We ran r2SCAN+rVV10 on RbAg3Te2 (space group P-1) and found that its formation energy is -0.45 eV per atom.
When the (011) surface of TlTeSe2 (space group P-1) is calculated with r2SCAN+rVV10, the work function is 4.24 eV.
We ran Boltzmann equation in r2SCAN+rVV10 on GaHo3Te2 (space group C2/m) (temperature: 300) and found that its mean width of the phonons, as a share of their frequency, in r2SCAN with dispersion forces at 300 K is 0.6 % and its share of the lattice thermal conductivity that is tunnelling between modes at 300 K by the Boltzmann equation in r2SCAN is 3.05 %.
We ran r²SCAN on Co5FeMn6 (space group Immm) and found that its bulk modulus is 171 GPa.